Computed values

- Si(110) covered with adsorbed hydrogen, reaction GaCH3(g) + H* → GaH(CH3)* (insertion in a surface bond) at a surface Si atom, in-plane supercell area of 1.25 nm²: HSE06-D3(BJ)//r2SCAN+rVV10 with a CCSD(T) cluster correction (remark: not checked against measurements) activation energy E_a measured from the adsorbed state 0.77 eV, E_TS relative to the separated reactants 0.36 eV, energy barrier in the reverse direction 1.55 eV, overall barrier E_b (biggest climb from any state to a downstream state in the energy diagram) 0.77 eV
- dehydrated amorphous SiO2 with 1.4 free OH groups per nm² and strained, exposed Si atoms, reaction RuO4 → RuO3* + O* (opening one of the surface's Si-O bonds), A = 1.45 nm² per cell: r2SCAN+rVV10 (remark: this method missed its lab check on barriers; a higher saddle may lie on the way; an unconfirmed saddle; one patch of a glass that a learned potential made; the slab has a lower form) activation barrier relative to the adsorbed state 0.63 eV, TS energy relative to separated reactants -0.25 eV